DFT results

An In atom (bonded to 5 O at 2.05 to 2.24 Å) in amorphous indium gallium oxide with an atomic In:Ga ratio of 1:2 (defect-free, quenched sample 6) was studied in HSE06 on r2SCAN geometries (remark: such values missed their lab check, which had only other elements; a learned potential made the glass), where its ¹¹⁵In quadrupole coupling C_Q (eQV_zz/h) equals -298 MHz.
An In atom (neighbours O at 1.99, 2.04, 2.08 and 2.14 Å; nearest metal Ga at 3.19 Å; 2.4 Å from the defect) at an O vacancy (charge +2; the missing O was bonded to 2 In and 1 Ga; nearest metals Ga at 2.1 Å, In at 2.3 Å, In at 2.4 Å, In at 3.4 Å and In at 3.6 Å) in amorphous In-Ga oxide (In:Ga = 2:1) was studied in HSE06 on r2SCAN geometries (remark: such values missed their lab check, which had only other elements; a learned potential made the glass), where its ¹¹⁵In quadrupole coupling C_Q (eQV_zz/h) equals 352 MHz and its asymmetry parameter η of the electric field gradient tensor equals 0.72.
Within r2SCAN meta-GGA, an In atom (bonded to 5 O; 3.96 Å from the defect) at interstitial H (charge -1; as a hydroxyl; nearest metals In at 2.3 Å, Ga at 2.5 Å, Ga at 2.6 Å, Ga at 2.7 Å and Zn at 3.0 Å) in amorphous InGaZnO_x (In/Ga/Zn molar ratio 2/3/1) (remark: such values missed their lab check, which had only other elements; a learned potential made the glass; metals trap two of the electrons, and in HSE06 such forms are almost never as stable as charge +1; includes a lasting rearrangement of the glass) is found to have a ¹¹⁵In quadrupole coupling C_Q (eQV_zz/h) of -244 MHz and an asymmetry parameter η of the electric field gradient tensor of 0.76.
An In atom (bonded to 6 O; 3.54 Å from the defect) (the lower in coupling of 2 such) at an O vacancy with one H 2.1 Å away (charge -1; as H on metal; the missing O was bonded to 1 In and 3 Zn; the metals nearest to the vacant site are Zn at 1.6 Å, Zn at 1.9 Å, In at 2.0 Å, Zn at 2.7 Å and Zn at 3.3 Å) in amorphous InGaZnO_x (In/Ga/Zn molar ratio 3/1/1) was studied in LAK on r2SCAN geometries (remark: such values missed their lab check, which had only other elements; a learned potential made the glass; it may ionize in a larger cell; metals trap two of the electrons, and in HSE06 such forms are almost never as stable as charge +1), where its ¹¹⁵In quadrupole coupling C_Q (eQV_zz/h) equals 153 MHz.
An In atom (bonded to 5 O; 3.40 Å from the defect) at an O vacancy with one H 3.0 Å away (charge -1; as H on metal; the missing O was bonded to 3 Ga; the metals nearest to the vacant site are Ga at 1.4 Å, Ga at 1.7 Å, Ga at 2.2 Å, Ga at 3.5 Å and Ga at 3.5 Å) in amorphous indium gallium oxide with an atomic In:Ga ratio of 1:5 was studied in LAK on r2SCAN geometries (remark: such values missed their lab check, which had only other elements; a learned potential made the glass; metals trap two of the electrons, and in HSE06 such forms are almost never as stable as charge +1; includes a lasting rearrangement of the glass), where its ¹¹⁵In quadrupole coupling C_Q (eQV_zz/h) equals 158 MHz.
An In atom (bonded to 6 O; 3.77 Å from the defect) (the lower in coupling of 2 such) at an O vacancy holding two H (charge 0; as two H on metals; the missing O was bonded to 2 In and 1 Zn; nearest metals Zn at 2.0 Å, In at 2.2 Å, In at 2.5 Å, Zn at 2.7 Å and In at 3.5 Å) in amorphous indium zinc oxide with an atomic In:Zn ratio of 5:1 was studied in LAK on r2SCAN geometries (remark: such values missed their lab check, which had only other elements; a learned potential made the glass; includes a lasting rearrangement of the glass), where its ¹¹⁵In quadrupole coupling C_Q (eQV_zz/h) equals -238 MHz.
An In atom (bonded to 6 O; 3.75 Å from the defect) at an O vacancy (charge 0; the missing O was bonded to 3 In and 2 Zn; nearest metals In at 1.5 Å, In at 2.3 Å, In at 2.4 Å, Zn at 2.4 Å and Zn at 2.5 Å) in amorphous In-Ga-Zn oxide (In:Ga:Zn = 4:1:1) was studied in LAK on r2SCAN geometries (remark: such values missed their lab check, which had only other elements; a learned potential made the glass), where its ¹¹⁵In quadrupole coupling C_Q (eQV_zz/h) equals 136 MHz.
An In atom (neighbours O at 2.05, 2.13, 2.15, 2.17 and 2.38 Å; nearest metal Zn at 2.79 Å; 3.98 Å from the defect) at interstitial H (charge +1; as a hydroxyl; nearest metals Zn at 2.4 Å, Zn at 2.5 Å, Zn at 2.5 Å, In at 2.6 Å and In at 2.7 Å) in amorphous InGaZnO_x (In/Ga/Zn molar ratio 5/1/3) was studied in r2SCAN meta-GGA (remark: such values missed their lab check, which had only other elements; a learned potential made the glass; the structure isn't a minimum in HSE06; includes a lasting rearrangement of the glass), where its ¹¹⁵In quadrupole coupling C_Q (eQV_zz/h) equals -261 MHz and its asymmetry parameter η of the electric field gradient tensor equals 0.71.
Within r2SCAN meta-GGA, an In atom (bonded to 5 O and 1 H; to 6 O without the defect; 1.97 Å from the defect) at an O vacancy holding one H (charge +1; as H on metal; the missing O was bonded to 3 In and 1 Zn; nearest metals Zn at 2.0 Å, In at 2.1 Å, In at 2.2 Å, In at 2.8 Å and In at 3.5 Å) in amorphous indium zinc oxide with an atomic In:Zn ratio of 2:1 (remark: such values missed their lab check, which had only other elements; a learned potential made the glass) is found to have a ¹¹⁵In quadrupole coupling C_Q (eQV_zz/h) of 72 MHz and an asymmetry parameter η of the electric field gradient tensor of 0.77.
Within r2SCAN meta-GGA, an In atom (bonded to 6 O; 3.20 Å from the defect) at an O vacancy (charge +2; the missing O was bonded to 2 In and 1 Zn; nearest metals Zn at 2.1 Å, In at 2.4 Å, In at 2.8 Å, Zn at 3.1 Å and Zn at 3.1 Å) in amorphous InGaZnO_x (In/Ga/Zn molar ratio 2/1/3) (remark: such values missed their lab check, which had only other elements; a learned potential made the glass; includes a lasting rearrangement of the glass) is found to have a ¹¹⁵In quadrupole coupling C_Q (eQV_zz/h) of 150 MHz and an asymmetry parameter η of the electric field gradient tensor of 0.69.
An In atom (bonded to 6 O; 2.61 Å from the defect) at interstitial H (charge -1; as a hydroxyl; nearest metals In at 2.6 Å, In at 2.7 Å, In at 2.7 Å, In at 2.8 Å and In at 2.9 Å) in In2O3 (amorphous) was studied in HSE06 on r2SCAN geometries (remark: such values missed their lab check, which had only other elements; a learned potential made the glass; it may ionize in a larger cell; metals trap two of the electrons, and in HSE06 such forms are almost never as stable as charge +1; includes a lasting rearrangement of the glass), where its ¹¹⁵In quadrupole coupling C_Q (eQV_zz/h) equals 255 MHz.
Within LAK on r2SCAN geometries, an In atom (bonded to 6 O; 3.95 Å from the defect) at an O vacancy holding one H (charge +1; as H on metal; the missing O was bonded to 1 In and 3 Zn; nearest metals Zn at 1.9 Å, Zn at 2.3 Å, Zn at 2.5 Å, In at 2.8 Å and Zn at 3.8 Å) in amorphous InGaZnO_x (In/Ga/Zn molar ratio 2/1/2) (remark: such values missed their lab check, which had only other elements; a learned potential made the glass) is found to have a ¹¹⁵In quadrupole coupling C_Q (eQV_zz/h) of 127 MHz.
An In atom (bonded to 6 O at 2.13 to 2.32 Å) in amorphous indium zinc oxide with an atomic In:Zn ratio of 1:1 (defect-free, quenched sample 6) was studied in r2SCAN meta-GGA (remark: such values missed their lab check, which had only other elements; a learned potential made the glass), where its ¹¹⁵In quadrupole coupling C_Q (eQV_zz/h) equals 213 MHz and its asymmetry parameter η of the electric field gradient tensor equals 0.42.
An In atom (bonded to 5 O; 3.84 Å from the defect) at interstitial H (charge -1; as a hydroxyl; nearest metals Zn at 2.7 Å, Ga at 2.7 Å, Ga at 2.9 Å, In at 2.9 Å and Ga at 3.2 Å) in amorphous InGaZnO_x (In/Ga/Zn molar ratio 1/3/2) was studied in LAK on r2SCAN geometries (remark: such values missed their lab check, which had only other elements; a learned potential made the glass; metals trap two of the electrons, and in HSE06 such forms are almost never as stable as charge +1), where its ¹¹⁵In quadrupole coupling C_Q (eQV_zz/h) equals 230 MHz.
Within HSE06 on r2SCAN geometries, an In atom (with a share of the trapped electrons; neighbours O at 2.19, 2.19, 2.37 and 2.38 Å; nearest metal Ga at 2.64 Å; 4.89 Å from the defect) at an O vacancy holding one H (charge -1; as H on metal; the missing O was bonded to 1 In, 1 Ga and 1 Zn; nearest metals Zn at 1.7 Å, In at 2.0 Å, Ga at 2.6 Å, Ga at 3.4 Å and Ga at 3.6 Å) in a-InGaZnO4 model prepared by cooling at 3 K/ps (remark: such values missed their lab check, which had only other elements; a learned potential made the glass; metals trap two of the electrons, and in HSE06 such forms are almost never as stable as charge +1; the sign means little, as η is near 1) is found to have a ¹¹⁵In quadrupole coupling C_Q (eQV_zz/h) of -440 MHz and an asymmetry parameter η of the electric field gradient tensor of 0.95.
Within r2SCAN meta-GGA, an In atom (bonded to 5 O; 3.45 Å from the defect) at an O vacancy (charge +2; the missing O was bonded to 1 In and 2 Zn; nearest metals Zn at 2.2 Å, In at 2.2 Å, Zn at 2.2 Å, Zn at 2.5 Å and Zn at 2.8 Å) in amorphous indium zinc oxide with an atomic In:Zn ratio of 1:3 (remark: such values missed their lab check, which had only other elements; a learned potential made the glass) is found to have a ¹¹⁵In quadrupole coupling C_Q (eQV_zz/h) of 285 MHz and an asymmetry parameter η of the electric field gradient tensor of 0.66.